Q: What does r²SCAN+rVV10 give for the reaction O-Ti(OiPr)3* + H2O → O-Ti(OH)(OiPr)2* + iPrOH (co-reactant's ligand exchange; following O-H* + Ti(OiPr)4 → O-Ti(OiPr)3* + iPrOH; the grafted Ti is bonded to two O and one OH of the surface) on a-Ta2O5 with 4.7 OH/nm² (1.27 nm² supercell) (remark: one patch of a glass that a learned potential made)?
A: The d(Ti–O) at the TS (bond formed) is 1.92 Å, the TS bond distance H-O, shorter of the two bonds formed in the reaction is 0.99 Å, the TS bond distance H-O, longer of the two bonds formed in the reaction is 1.18 Å, the TS bond length of the shorter of the two O–H bonds that are cleaved is 1.23 Å, the TS bond length of the longer of the two O–H bonds that are cleaved is 1.77 Å and the R(Ti-O) in the transition-state geometry, bond broken is 1.98 Å.